cubic C(111) with a rhombohedral MgCN2(01-12) overlayer by r²SCAN+rVV10 -> shortest film–substrate distance 1.50 Å
Im-3m Na(100) on Fm-3m TiN(100) by r²SCAN+rVV10 -> ideal work of separation (W_sep) 0.563 J/m^2, shortest film–substrate distance 2.49 Å, work function of the film minus that of the substrate -0.118 eV
NiAs-type RhTe(10-10) contact to orthorhombic PtO2(100) by r²SCAN+rVV10 with HSE06 band edges (remark: this method failed a lab check: a barrier's change between two metals on one substrate) -> electron barrier height 0.969 eV, hole barrier height 1.14 eV
β-ZrMo2O8(001) with a tetragonal BiOBr(001) overlayer by r²SCAN+rVV10 -> ideal work of separation (W_sep) 0.267 J/m^2, shortest film–substrate distance 3.04 Å, interface dipole potential -0.111 eV
InOCl/MoSi2N4 heterobilayer by r²SCAN+rVV10 -> interlayer adhesion energy 13.2 meV Å⁻², interlayer separation 3.27 Å, interface dipole energy 0.0190 eV
Cd(0001) contact to single-layer GeSe by r²SCAN+rVV10 -> energy per unit area to separate the interface into unrelaxed slabs 0.540 J/m^2, interface distance d 3.19 Å, contact work function 3.90 eV, vacuum-level shift ΔE_vac upon sheet adsorption 0.160 eV
interface between Cu(001) and PbF2(111) (fluorite type) by r²SCAN+rVV10 -> interface spacing 2.09 Å
Cr3Hf gate electrode on a-ZrO2 by r²SCAN (remark: a learned potential made the glass) -> work function of the separated electrode 3.66 eV, work per unit area to separate the interface without relaxation 3.60 J/m^2